First-principles data

Within WC, InVO3 (space group R3c) is found to have a magnetic moment of 0.4 μB per atom.